DFT results

According to PBEsol on HSE06 geometries, S at a substitutional site complexed with an O interstitial defect in diamond cubic silicon [Fd-3m, #227] (charge +1, spin 1/2, about C1 symmetry, nucleus: Si with 4 Si at 2.35 to 2.36 Å, 3.65 Å from the atom with the most spin) has a spin density integrated over the atom's Voronoi cell of 0.025 electrons.
At the r²SCAN on HSE06 geometries level, a Fe interstitial defect in 4H-silicon carbide (4H polytype, charge 0, spin 1, about C3v symmetry, nucleus: Si with 4 C at 1.85 to 2.05 Å and 1 Fe at 2.21 Å, 2.21 Å from the atom with the most spin, mean of 3 alike) shows a spin density integrated over the atom's Voronoi cell of 0.015 electrons.